Simulation summary

SiHOC(CH$_{3}$)(CHC(CH$_{3}$)(O))* → acac* + SiH* on the Si-terminated PtSi(011) surface (b < a < c) (acac: acetylacetonate) was studied in optB88-vdW//rev-vdW-DF2 (remark: not checked against measurements), where its reaction energy (each species adsorbed separately) equals 0.63 eV.
Within r2SCAN+rVV10//rev-vdW-DF2, the reaction Al(CH3)2I* → Al(CH3)2* + I* on Al-terminated Al3Ta(110) (remark: this method puts whole depositions too far uphill) is found to have a reaction energy (each species adsorbed separately) of 0.35 eV.
Within RPBE//rev-vdW-DF2, the reaction SiCl$_{3}$F(a) → SiCl$_{3}$(a) + F(a) on δ-Ni$_{2}$Si(100), Ni termination, b < a < c axis convention (remark: not checked against measurements) is found to have a reaction energy (each species adsorbed separately) of -0.29 eV.
Within HSE06-D3(BJ)//r2SCAN+rVV10, the reaction MoO2Cl2 → MoO2Cl* + Cl* on amorphous MoO3 with 4.1 OH per nm² (a model of molybdenum's native oxide) (1.46 nm² cell) (remark: not checked against measurements; one patch of a glass that a learned potential made; the product isn't quite the equation's) is found to have a reaction energy (from the separated reactants to the adsorbed products) of -0.40 eV.
CH$_{3}$C(CH)N* + O* → CH$_{2}$C(CH)N* + OH* on Mo(111) was studied in r2SCAN+rVV10//rev-vdW-DF2 (remark: not checked against measurements), where its reaction energy (each species adsorbed separately) equals 0.63 eV.
Within r2SCAN+rVV10//rev-vdW-DF2, the formation of CH$_{3}$C* and adsorbed atomic carbon from CH$_{3}$CC* on Ru/Si-terminated RuSi(110) (structure type CsCl) (remark: not checked against measurements) is found to have a reaction energy (each species adsorbed separately) of 0.52 eV.
Within rev-vdW-DF2//r2SCAN+rVV10, the reaction O-H* + Hf(NEtMe)4 → O-Hf(NEtMe)3* + HNEtMe (Hf(NEtMe)4 = tetrakis(ethylmethylamido)hafnium) at a full inhibitor layer of acetic acid (bound by AcOH + OH* → C2H3O2* + H2O; 6.7 per nm²), less one molecule per cell, on non-crystalline HfO$_{2}$ with 6.7 surface OH groups per square nanometer (supercell area of 1.19 nm²) (remark: not checked against measurements; a surface atom is drawn up, over an unknown barrier; one patch of a glass that a learned potential made) is found to have a reaction energy (from the separated reactants to the adsorbed products) of -0.34 eV.
CH$_{3}$CH(CH)NC(CH$_{3}$)NCH(CH$_{2}$)CH$_{3}$* dissociation to CH$_{3}$CH(CH)NC(CH$_{3}$)NCH(CH)CH$_{3}$* + H* at the (0001) surface of cobalt was studied in rev-vdW-DF2 (remark: not checked against measurements), where its reaction energy (each species adsorbed separately) equals -0.20 eV.
The reaction HfCp(OMe)3 → Hf(OMe)3* + C5H5* (HfCp(OMe)3 = (cyclopentadienyl)trimethoxohafnium) on clean (110) surface of tungsten (supercell area of 1.13 nm²) was studied in optB88-vdW//r2SCAN+rVV10 (remark: not checked against measurements), where its reaction energy (from the separated reactants to the adsorbed products, with the surface annealed) equals -3.40 eV.
The ligand transfer O* + SOCl2 → O-SOCl* + Cl*, which hands Cl to a top Ni atom (originally bonded to 5 O) on bare NiO(100) (1.38 nm² cell) was studied in r2SCAN+rVV10 (remark: not checked against measurements), where its reaction energy (from the separated reactants to the product) equals -1.43 eV.
the reaction cyclo[CH(SiCl)CHCHCHCH]* → cyclo[CH(Si)CHCHCHCH]* + Cl* on Si-terminated C49-TiSi2(021) (axes a < c < b) was studied in rev-vdW-DF2 (remark: not checked against measurements), where its reaction energy (each species adsorbed separately) equals -0.35 eV.
Within optB88-vdW//rev-vdW-DF2, surface decomposition of SiHF* to SiH* + F* on the Si termination of tetragonal-phase MoSi$_{2}$(112) (remark: not checked against measurements; the surface itself rearranges) is found to have a reaction energy (each species adsorbed separately) of -0.26 eV.
the reaction Al(C2H5)2(dmap)* → Al(C2H5)2* + dmap* on Al/Ni-terminated NiAl(110) (dmap: 1-dimethylamino-2-propoxide) was studied in RPBE//rev-vdW-DF2 (remark: this method puts whole depositions too far uphill), where its reaction energy (each species adsorbed separately) equals 0.23 eV.
The reaction O-H* + SiMe2(C2H4CF3)(NMe2) → O-SiMe2(C2H4CF3)* + HNMe2 (SiMe2(C2H4CF3)(NMe2) = (dimethylamino)dimethyl(3,3,3-trifluoropropyl)silane) on non-crystalline Al$_{2}$O$_{3}$ with 7.2 surface OH groups per square nanometer (supercell area of 1.11 nm²) was studied in rev-vdW-DF2//r2SCAN+rVV10 (remark: not checked against measurements; one patch of a glass that a learned potential made; the gaseous product is hardly bound there; the slab has a lower form), where its reaction energy (from the separated reactants to the adsorbed products) equals -0.47 eV.
Within RPBE//rev-vdW-DF2, cyclo[CH(CH$_{2}$CH$_{3}$)CH$_{2}$CH$_{2}$CH$_{2}$CH$_{2}$CH$_{2}$]* → cyclo[C(CH$_{2}$CH$_{3}$)CH$_{2}$CH$_{2}$CH$_{2}$CH$_{2}$CH$_{2}$]* + H* on Ru(10$\bar{1}$5) (remark: not checked against measurements) is found to have a reaction energy (each species adsorbed separately) of 0.16 eV.
the reaction Al(N(CH3)2)* + H* → Al* + HN(CH3)2* on Al-terminated γ-TiAl(110) was studied in optB88-vdW//rev-vdW-DF2 (remark: this method puts whole depositions too far uphill), where its reaction energy (each species adsorbed separately) equals 0.85 eV.
Within optB88-vdW//rev-vdW-DF2, the reaction NiO(Cp)* → Ni(Cp)* + O* on Ni(111) (remark: this method puts whole depositions too far uphill) is found to have a reaction energy (each species adsorbed separately) of -0.14 eV.
Within rev-vdW-DF2 on r2SCAN+rVV10 geometries, the reaction Hf-N + H2O → Hf-OH + H-N of one molecule with one Hf-N bond in Hf$_{2}$Si$_{2}$O$_{5}$N$_{2}$ glass (one typical site, bond length 2.08 Å, attacked Hf bound to 5 O and 2 N, leaving N bound to 1 Si and 2 Hf with angles of 106° and 122° to that bond) (remark: the same calculation in r2SCAN+rVV10 missed its lab check on reaction energies; a learned potential made the glass; other bonds change too; the search is unsure in glasses with a metal; the attacked bond doesn't fully break) is found to have a reaction energy (from the free gas and the empty glass, negative if favourable) of 0.36 eV.
Within r2SCAN+rVV10, the reaction Si-N + H2 → Si-H + H-N of one molecule with one Si-N bond in SiBCN (amorphous, 8 at% H, model formula Si$_{28}$B$_{24}$N$_{54}$C$_{8}$H$_{10}$) (at one 1.9 Å bond picked for a low product, with the attacked Si bonded to 3 N and 1 C, and the leaving N to 1 B and 2 Si at angles of 103° and 154° to the bond) (remark: this method missed its lab check on reaction energies; the glass is a bond-switching model; other bonds change too; this glass's gap and easiest reactions may be those of defects) is found to have a reaction energy (from the free gas and the empty glass, negative if favourable) of -1.77 eV.
Within HSE06-D3(BJ)//r2SCAN+rVV10, the reaction RuO4 → RuO3* + O* (with further changes of bonds, opening one of the surface's Si-Si bonds, with one of its O inserted into a bond of the surface) on Si(100)-(2×1) with two H per dimer, one on each dimer atom (supercell area of 1.18 nm²) (remark: not checked against measurements; other bonds change too; the path was followed in a higher electronic state) is found to have a reaction energy (from the separated reactants to the adsorbed products) of -5.68 eV.
Within HSE06-D3(BJ)//r2SCAN+rVV10, the etch step (*Ge)GeBr3 → *GeBr + GeBr2(g) (GeBr2 leaving; once the site has reacted with 2 Br2) on Ge(100)-(2×1), with one Br on each dimer atom (1.28 nm² cell) (remark: r2SCAN+rVV10 missed its lab check on desorption; includes the strain of a crowded layer; may include the relief of strain in an etched pit; other bonds change too) is found to have a reaction energy (to the separated products) of 0.07 eV and a desorption energy of the gaseous product of 0.55 eV.
the reaction Al(CH3CH(CH2)CH3)2I* → Al(CH3CH(CH2)CH3)I* + CH3CH(CH2)CH3* on Al-terminated θ-CuAl2(001) was studied in optB88-vdW//rev-vdW-DF2 (remark: this method puts whole depositions too far uphill), where its reaction energy (each species adsorbed separately) equals -0.18 eV.
Within r2SCAN+rVV10, the reaction Si-N + NH3 → Si-NH2 + H-N of one molecule with one Si-N bond in Si$_{44}$N$_{62}$H$_{26}$ model of a-SiN:H with 20% hydrogen content (at one 1.79 Å bond picked for a low transition state and for a low product, with the attacked Si bonded to 1 H and 3 N, and the leaving N to 1 H and 2 Si at angles of 109° and 136° to the bond) (remark: this method missed its lab check on reaction energies; the glass is a bond-switching model; includes a lasting rearrangement of the glass) is found to have a reaction energy (from the free gas and the empty glass, negative if favourable) of -1.04 eV.
Within r2SCAN+rVV10, the etch step *TiBr + HBr(g) → *TiBr-Br + H (on 1 O) (HBr splitting its H-Br bond; once the site has reacted with 1 HBr) on clean anatase TiO$_{2}$(101) surface (in-plane cell area of 1.16 nm²) (remark: not checked against measurements; other bonds change too; the product isn't quite the equation's) is found to have a reaction energy (from the separated reactants to the product) of -1.18 eV.